Computed values

According to DFT-HSE06, Tc replacing Al (TcAl) in w-AlN (charge +1, spin 1/2, about Cs symmetry, nucleus: N with 3 Al at 1.90 to 1.92 Å and 1 Tc at 1.96 Å, 1.96 Å from the atom with the most spin, mean of 2 alike) has a principal component of A(¹⁴N) with the smallest absolute value of 1.93 MHz, a ¹⁴N principal hyperfine coupling constant (middle by magnitude) of -3.06 MHz, a largest-magnitude principal value of the ¹⁴N hyperfine tensor of -4.40 MHz and a part of the ¹⁴N hyperfine constant a_iso due to core-electron spin polarization of -0.60 MHz.

According to DFT-HSE06, the Mg–Mg complex (MgB–MgB) in h-BN (at the measured lattice, charge -1, spin 1/2, about C1 symmetry, nucleus: N with 3 B at 1.41 to 1.48 Å, 2.42 Å from the atom with the most spin) (remark: this charge is never the stable one) has a principal component of A(¹⁴N) with the smallest absolute value of 4.66 MHz, a ¹⁴N principal hyperfine coupling constant (middle by magnitude) of 4.93 MHz, a largest-magnitude principal value of the ¹⁴N hyperfine tensor of 9.68 MHz and a part of the ¹⁴N hyperfine constant a_iso due to core-electron spin polarization of -1.22 MHz.